First-principles data

compound; space group; functional; result
Ta4Nb3Ni6; #166; DFT (r2SCAN); resistivity–mean free path product along the worst axis 15.0 ×10⁻¹⁶ Ω m²
(O2)PtF6; #148; r2SCAN+rVV10; "resistivity–mean free path product along the worst axis 330 ×10⁻¹⁶ Ω m²; spin polarization of the current 100 %"